[DD-r²SCAN] 3C-GaP, Zr-for-Ga substitution, ground-state structure at each charge state q (remark: not checked against measurements): (0/−) acceptor level above the valence band = 1.94 eV, pressure derivative of the (0/-1) level position above the valence-band maximum = -3 meV/GPa, pressure coefficient of the energy separation from the (0/-1) level up to the CBM = -15 meV/GPa
[DD-RSH-CAM + a hydrogenic model with r²SCAN's band mass] wurtzite InN (P63mc), Li on In's site (remark: an unsure finite-size correction; this method missed its lab check): (2+/+) double donor level above the valence band = 0.66 eV, (2+/+) double donor level below the conduction band = 0.02 eV, (+/0) donor level above the valence band = 0.68 eV, (+/0) donor level below the conduction band = 0.00 eV
[LAK on r²SCAN geometries] amorphous In-Ga-Zn oxide (In:Ga:Zn = 2:1:3), O atom (bonded to 1 In, 1 Ga and 2 Zn; 2.88 Å from the defect) at an O vacancy holding one H (charge -1; as H on metal; the missing O was bonded to 2 In and 1 Ga; nearest metals In at 1.9 Å, Ga at 1.9 Å, In at 2.4 Å, Zn at 2.6 Å and Zn at 3.3 Å) (remark: such values missed their lab check; a learned potential made the glass; it may ionize in a larger cell; metals trap two of the electrons, and in HSE06 such forms are almost never as stable as charge +1; the sign means little, as η is near 1): C_Q (e²qQ/h) of ¹⁷O = -2.42 MHz
[G0W0@ωB97X-D3(BJ)//ωB97X-D3(BJ)] gaseous Hf(NMe2)3(OEt), name: tris(dimethylamido)(ethoxo)hafnium (remark: not checked against measurements): binding energy of the occupied level numbered 13 from the HOMO, degenerate sets counted once = 15.8 eV, binding energy of the occupied level numbered 14 from the HOMO, degenerate sets counted once = 19.6 eV, binding energy of the occupied level numbered 15 from the HOMO, degenerate sets counted once = 20.0 eV, binding energy of the occupied level numbered 16 from the HOMO, degenerate sets counted once = 22.6 eV, binding energy of the occupied level numbered 17 from the HOMO, degenerate sets counted once = 23.6 eV, binding energy of the occupied level numbered 18 from the HOMO, degenerate sets counted once = 26.8 eV
[transition-state theory with Eckart tunneling on ωB97M-V//ωB97X-D3(BJ)] gas-phase protolysis SiH3N(CH3)2 + (CH3)3CNH2 → SiH2(N(CH3)2)(NHC(CH3)3) + H2 (remark: this method missed its lab check on rates): log10 of the fraction of collisions leading to reaction at 100 °C (high-pressure limit) = -25.1, log10 of the fraction of collisions leading to reaction at 200 °C (high-pressure limit) = -21.5, log10 of the fraction of collisions leading to reaction at 300 °C (high-pressure limit) = -19.0, log10 of the fraction of collisions leading to reaction at 400 °C (high-pressure limit) = -17.2
[HISS + one-dimensional multiphonon theory with HSE06 coupling] 4H-SiC (P63mc), Ge on Si's site next to a vacancy of C, on the hexagonal site of Si and the quasi-cubic site of C, net spin 1 μB at charge -1 and 0 μB at charge -2 (remark: depends on where the coupling is taken; such values missed their lab check badly, and real capture can be far faster): direct multiphonon electron capture cross-section at 300 K, charge state -1 = 6.8e-19 cm²
[binary-encounter-Bethe (BEB) theory on G0W0 levels//ωB97X-D3(BJ)] gaseous GeMe(NMe2), name: (dimethylamido)(methyl)germanium (remark: not checked against measurements): electron-impact ionisation rate coefficient for Maxwellian electrons at kT = 2 eV = 7.6e-16 m³/s, electron-impact ionisation rate coefficient for Maxwellian electrons at kT = 3 eV = 4.8e-15 m³/s, electron-impact ionisation rate coefficient for Maxwellian electrons at kT = 5 eV = 2.7e-14 m³/s, electron-impact ionisation rate coefficient for Maxwellian electrons at kT = 10 eV = 1.2e-13 m³/s
[r²SCAN+rVV10] a-Al2SiO5, reaction Al-O + HCl → Al-Cl + H-O of one molecule with one Al-O bond, min. found across such bonds (remark: barely checked against measurements; a learned potential made the glass; probably about 0.2 eV too low, to judge by coupled cluster on molecules; the search is unsure in glasses with a metal; the molecule may have easier ways to react): energy of the activated complex relative to the free gas and the bare glass = -0.30 eV
[r²SCAN with a full core hole] amorphous In-Ga oxide (In:Ga = 1:5), O atom (neighbours Ga at 1.82 Å (which has 4 O), Ga at 1.86 Å (4 O), In at 2.23 Å (6 O)), defect-free, quenched sample 3, 1 eV broadening, energy scale calibrated to ZnO's measured peak (remark: such values missed their lab check; a learned potential made the glass): O K-edge onset energy (σ = 0.25 Mb) = 532.72 eV, intensity-weighted mean energy of the O K-edge absorption (528–548 eV) = 538.54 eV, O K-edge XAS peak position (1st of 3 peaks) = 534.7 eV, energy of the 2nd of 3 peaks in the O K-edge XANES = 537.8 eV, O K-edge photoabsorption peak location (no. 3 of 3) = 539.7 eV
[DFT-HSE06] regular Si-Si bond with 2 added Cl atoms near the nitrided SiO2/Si(001) interface, depth in Si = 1.2 Å, relative to interface 1 (remark: one site in one model; this method missed its lab check): Fermi-contact term A_iso for Si-29, atom of highest spin density, q = +1 = -142.1 MHz
[optB88-vdW//rev-vdW-DF2] Al(C2H5)(acac) adsorbed on Al/Ru-terminated RuAl(110), acac: acetylacetonate (remark: the same calculation in rev-vdW-DF2 missed its lab check): E_f (vs. Al(s), CH4(g), H2O(g), H2(g)) = 2.37 eV
[r²SCAN ΔSCF] amorphous In-Ga-Zn oxide (In:Ga:Zn = 1:3:6), O atom (neighbours Ga at 1.82 Å (which has 4 O), Ga at 1.84 Å (4 O), Zn at 1.97 Å (4 O)), defect-free, quenched sample 6 (remark: not checked against measurements; a learned potential made the glass): O 1s core-level binding energy shift relative to the O average in the defect-free film = 0.69 eV
[PBE0-D3(BJ)/SMD//B3LYP-D4] Si-N cleavage reaction in the SiN_x wet etch by aqueous H3PO4 (model cluster Si(NH2)2(OH)-NHSiH3), 2 additional explicit water molecules, 1 M etchant, associative mechanism (remark: this method missed its lab check; probably overstates the barrier, as another protonated group would leave first; another path, with a much lower barrier, may be taken instead; ωB97M-V's Si-N barriers are far below those from measured etch rates): Gibbs free energy barrier at 25 °C (largest rise from the reactants or any preceding minimum) = 40.6 kJ/mol, log₁₀(k_TST/s⁻¹) per bond (25 °C, [etchant] = 1 M) = 5.7
[ωB97M(2) with measured sublimation enthalpies] reaction Ru(CH2CHCH2)2(cod)(g) + 3 HCHO(g) → Ru(s) + 7 C2H2(g) + 3 CO(g) + 7 H2(g), cod: 1,5-cyclooctadiene (remark: the same calculation in ωB97M-V missed its lab check): reaction enthalpy at 298 K = 15.31 eV
[TASK on r²SCAN+rVV10 geometries] TiN/o-Hf0.5Zr0.5O2/TiN stack in short circuit ((001)-oriented Pca2_1 film, Ti-terminated (111) electrodes), 8 cation planes thick, ordered alloy, rock-salt TiN strained to fit the film, abrupt single-domain model, polarization counted from cubic fluorite, with W in place of the metal of the electrode's first plane at its top interface, at the top electrode (remark: the same calculation in r2SCAN+rVV10 missed its lab check; includes any change in the interface's bonding): ΔΦ_B for electrons (P away from electrode − P toward electrode) = -0.31 eV
[LAK + Landauer transport] F at the Σ = 9 (221)[1-10] symmetric tilt grain boundary in fcc Ir, substituted for Ir, areal solute concentration 2.25 atoms/nm² (remark: the same calculation in r2SCAN missed its lab check on pure metals' clean boundaries; may not be converged): solute contribution to the specific grain boundary resistance = 0.026 fΩ m², resistance-area product = 0.701 fΩ m², mean electron reflectance = 57.5 %, Landauer conductance divided by cross-sectional area = 0.8199 ×10¹⁵ S/m²
[r²SCAN ΔSCF on r²SCAN+rVV10 geometries] bare monoclinic ZrO2(-111), Cl atom (in Cl5W; bonded to W; Cl-W 2.31 Å) of reacted WCl6 (split into Cl5W (on O and Zr) and Cl (on Zr)), coverage 0.75 per nm² (remark: not checked against measurements; other products may be lower; less sure, as electrons probably drifted into a level that the hole pulls down): Cl 2p3/2 binding energy shift relative to Cl bonded to W in gas-phase WCl6 = -1.47 eV, electronic relaxation part of the chlorine 2p3/2 XPS shift, referenced to Cl attached to W in WCl6 vapour = -1.02 eV
[LAK on r²SCAN geometries] amorphous InGaZnO_x (In/Ga/Zn molar ratio 3/2/1), H atom (neighbours In at 1.80 Å (which has 5 O), In at 2.36 Å (5 O); nearest O at 2.77 and 2.83 Å) at an O vacancy holding one H (charge +1; as H on metal; the missing O was bonded to 3 In; nearest metals In at 2.0 Å, In at 2.5 Å, In at 3.2 Å, In at 3.3 Å and Ga at 3.5 Å) (remark: such values missed their lab check, which had only other elements; a learned potential made the glass): C_Q(²H) = 0.045 MHz, EFG asymmetry parameter η = 0.26
[LAK on r²SCAN geometries] non-crystalline In-Zn oxide of metal composition In:Zn = 2:1, O atom (of a hydroxyl; neighbours Zn at 1.90 Å (which has 4 O), Zn at 2.18 Å (5 O), Zn at 2.30 Å (5 O); H at 0.972 Å; 0.97 Å from the defect) at interstitial H (charge -1; as a hydroxyl; nearest metals Zn at 2.4 Å, Zn at 2.7 Å, Zn at 2.7 Å, In at 2.8 Å and In at 2.9 Å) (remark: such values missed their lab check; a learned potential made the glass; it may ionize in a larger cell; metals trap two of the electrons, and in HSE06 such forms are almost never as stable as charge +1; includes a lasting rearrangement of the glass): C_Q (e²qQ/h) of ¹⁷O = -7.06 MHz, EFG asymmetry parameter η = 0.40
[TASK] C substituting for O near the a-HfO2/a-In2O3 interface, 2.3 Å from interface 1 on the amorphous In2O3 side (remark: one site in one model; one charge is only metastable; includes a wider rearrangement of the stack; an unsure charge correction; the same calculation in HSE06 missed its lab check): (+6/+4) charge transition level above the a-In2O3 VBM = 2.83 eV
[r²SCAN+rVV10//rev-vdW-DF2] reaction Ni(EtCp)2* → Ni(cyclo[C(CHCH3)CHCHCHCH])(EtCp)* + H* on Al/Ni-terminated NiAl(110) precovered with 21.9 Ni per nm², surface cell area 1.64 nm² (remark: the same calculation in rev-vdW-DF2 missed its lab check on clean surfaces' barriers; may include the slab's own magnetism; the program warned about an electronic state): transition-state energy relative to the adsorbed reactant = 0.64 eV, saddle-point energy with respect to the gaseous reactant = -1.54 eV
[DFT-HSE06] a Ge dangling bond (backed by three Si) with added OH near the interface of SiO2 on relaxed Si0.75Ge0.25(001), 0.6 Å into the Si0.75Ge0.25 from interface 2 (remark: one site in one model; the passivant doesn't stay bonded at the defect; the defect moves or rebonds away from this site; its rebonding leaves an atom further out short of a bond; its depth differs with its charge): total spin magnetisation in charge state -2 = 0.00 μB
[HSE06 on r²SCAN+rVV10 geometries] a free-standing (110) film of 6 cation layers cut from tetragonal (P42/nmc) HfO2, indexed on a 3.6 × 3.6 × 5.2 Å cell, with 1 NH3 taken up on each face per 26 Å² cell (remark: not checked against measurements; it may have no barrier to the lower form; sensitive to the arrangement of H; only metastable): absolute value of the vacuum-level discontinuity across the film = 0.02 eV
[DD-RSH-CAM] Ge4SeS3 (#2), Ta-for-Ge substitution, chemically ordered alloy, 2i site, 3 S neighbors, mean bond length 2.44 Å (remark: a charge may not be stable): maximum stable charge state, q_max = 3 e, lowest value of q among the stable charge states = -2 e